DFT results

formula	space group	method	remark	highest-frequency Γ mode without LO–TO splitting [cm⁻¹]
VWS2Te2	P-6m2	rVV10	without LO-TO splitting	346
ScPt2Zn2Ga2	#166	PBEsol	without LO-TO splitting	267